Calculations on monoclinic NbCuTe2 (10-1) in P21/m with DFT (r2SCAN) yield an adsorption energy of whole NH3 in r2SCAN of -0.90 eV.